{"formula": "LiCa4GaAs4", "sg": "Cm, No. 8", "case": "+0.8% uniaxial deformation along [001]", "xc": "DFT (PBE)", "lowest optical phonon at the zone centre (negative if imaginary) [cm⁻¹]": 78.44}